{"compound": "BiAuBr₆", "space_group": "P1̄", "method": "r2SCAN+rVV10", "occupation n_6s per Bi atom": 2.0, "mean energy of the filled bismuth 6s states measured from the valence band edge [eV]": -9.54, "occupation n_6p per Bi atom": 2.0, "occupation n_5d per Au atom": 9.2, "mean energy of the filled gold 5d states measured from the valence band edge [eV]": -3.86, "occupation n_4p per Br atom": 5.3}
{"compound": "La₂Pd₄Pt₂Si", "space_group": "I4/mmm", "method": "r2SCAN", "occupation n_5d per Pt atom": 9.0, "mean energy of the filled platinum 5d states measured from the Fermi level [eV]": -3.55, "occupation n_3p per Si atom": 2.9, "mean energy of the filled silicon 3p states measured from the Fermi level [eV]": -4.07}
{"compound": "ZnSeO₃·H₂O", "space_group": "P2₁/c", "method": "r2SCAN+rVV10", "occupation n_2p per O atom": 5.0, "mean energy of the filled oxygen 2p states measured from the valence band edge [eV]": -3.18}
{"compound": "Mo₄Ga₂₀Te", "space_group": "I4/m", "method": "r2SCAN", "occupation n_5s per Te atom": 1.7, "mean energy of the filled tellurium 5s states measured from the Fermi level [eV]": -11.43, "occupation n_5p per Te atom": 4.1, "mean energy of the filled tellurium 5p states measured from the Fermi level [eV]": -3.17}
{"compound": "La₅ScAg₆", "space_group": "Immm", "method": "r2SCAN", "occupation n_4d per Ag atom": 9.7, "mean energy of the filled silver 4d states measured from the Fermi level [eV]": -5.11}
{"compound": "NpMoO₄", "space_group": "Cmmm", "method": "r2SCAN+U", "occupation n_6d per Np atom": 1.5, "mean energy of the filled neptunium 6d states measured from the valence band edge [eV]": -5.05, "occupation n_5f per Np atom": 3.6, "mean energy of the filled neptunium 5f states measured from the valence band edge [eV]": -2.22, "occupation n_4d per Mo atom": 4.0, "mean energy of the filled molybdenum 4d states measured from the valence band edge [eV]": -3.29}
{"compound": "Th₄GeAsS₂", "space_group": "P2/m", "method": "r2SCAN+rVV10", "occupation n_6d per Th atom": 2.7, "mean energy of the filled thorium 6d states measured from the Fermi level [eV]": -3.12, "occupation n_5f per Th atom": 0.6, "mean energy of the filled thorium 5f states measured from the Fermi level [eV]": -1.85, "occupation n_4s per Ge atom": 1.2, "mean energy of the filled germanium 4s states measured from the Fermi level [eV]": -8.32}
{"compound": "ScFeBC", "space_group": "P4/nmm", "method": "r2SCAN", "occupation n_3d per Sc atom": 1.7, "mean energy of the filled scandium 3d states measured from the Fermi level [eV]": -2.97, "occupation n_3d per Fe atom": 6.8, "mean energy of the filled iron 3d states measured from the Fermi level [eV]": -2.50, "occupation n_2p per B atom": 2.6, "occupation n_2p per C atom": 3.4}